{"compound": "diffusive transport of niobium in the bulk of ruthenium", "method": "PBEsol", "remark": "the same calculation in r2SCAN missed its lab check", "energy of Nb in the substitutional position above its ground-state configuration there [eV]": 0.00, "energy of substitutional Nb paired with an Ru-site vacancy, relative to the lowest-energy Nb state there [eV]": 2.90}